DFT results

The etch step (*N)3Si(OH) + H2O(g) + H2O(g) → (*N)2Si(OH)2 + *NH + H2O(g) (H2O breaking the Si-N back bond, with a second H2O as the proton's relay) on β-Si<sub>3</sub>N<sub>4</sub>(10-10) with surface group densities of 4.5 nm⁻² for NH<sub>2</sub> and 4.5 nm⁻² for NH (computational cell spanning 1.32 nm² in the surface plane) was studied in r²SCAN+rVV10 (remark: charges from the smooth valence density), where its QTAIM charge of the reacting N atom in the transition state equals -2.20 e and its QTAIM charge of the reacting Si atom in the transition state equals 3.12 e.